{"formula": "C2CaO6Sn", "sg": "#148", "case": "(0001)-plane biaxial strain: +3%", "xc": "GW (G0W0 from HSE06)", "calculated smallest direct gap [eV]": 6.251}
{"formula": "Mg2PbTe4Zn", "sg": "#6", "case": "+1.5% uniaxial deformation along [100]", "xc": "evGW0@r2SCAN", "calculated smallest direct gap [eV]": 2.258, "median energy of the optical transitions [eV]": 5.156}
{"formula": "Hf2S2SeTe", "sg": "#8", "xc": "r2SCAN", "calculated smallest direct gap [eV]": 0.443}
{"formula": "carborundum", "sg": "#194", "xc": "revTPSS", "calculated smallest direct gap [eV]": 1.267, "experiment": "SiC (3C, F-43m): smallest direct gap 6.0 eV (298 K)"}